Calculated properties

Formula; Space group; Case; Theory; Remark; Result
Sn2ZnO3; Pmmn; sheet, 1 layer; r2SCAN; -; VBM depth below vacuum 5.5 eV
LaCoIrGe2; I-4m2, #119; (100) facet, slab thickness = 4.1 Å; HSE06; doubtful: it includes the strain energy of another functional's geometry; surface energy per unit area 1.5 J/m2
Pt3Cu2Al10; I4/mmm; Co substituting for Cu, 1 in 4; PBEsol; -; energy of substitution -0.3 eV
Cs4AuH3; Pmmm, #47; Ag_{Au} center, substitution level 1/4; LDA; -; "theoretical largest energy gap near the Fermi level 1.301 eV; theoretical energy separation between the highest filled and lowest empty states 1.301 eV"
PtSeTe; P2_1/m, #11; P_{Te} center, P doping level: 25%; vdW-DF-cx; -; mean density of states in a window of roughly ±0.4 eV centred on EF 0.271 states/eV per atom
Ni2AgCuIn8; P422, #89; (110) facet, slab thickness = 4.6 Å; r2SCAN; -; E_vac − EF 4.2 eV
Ba2SbTe5; I4mm, #107; -; PBEsol; -; mean density of states in a window of roughly ±0.4 eV centred on EF 0.247 states/eV per atom
HfRuGe; Cc; As substituting for Ge (next to 3 Hf and 6 Ru), 1 in 12; r2SCAN; -; mean density of states in a window of roughly ±0.4 eV centred on EF 0.323 states/eV per atom
ordered LaAs0.5Sb0.25P0.25; P4/mmm, #123; -; MS-B86bl; doubtful: it includes the strain energy of another functional's geometry; energy of mixing ΔE_mix (reference states: La2AsSb and La2AsP, both in space group P4/mmm) 24.29 meV per atom
Cs2HOCl; -; (010) film, thickness ≈ 9 Å, indices referred to the ordered cell; HISS; -; theoretical E_gap 5.4 eV
CaIrNiP2; I-4m2; (100) surface, 5.9 Å film; HSE06; -; E_vac − EF 4.0 eV
Au2Cu; Pnma; (010) surface, 8.0 Å film; PBEsol; -; E_vac − EF 5.0 eV